Computed values

Ti4InAlN2 (No. 187), -2.4% biaxial strain in the (11-20) plane / DFT (PBEsol) / mean atomic volume: 13.0 A^3/atom
defect chalcopyrite CdGa2Te4 (I-4), +1.5% uniaxial strain along [001] / HSE06@PBE / theoretical minimum direct energy gap: 1.633 eV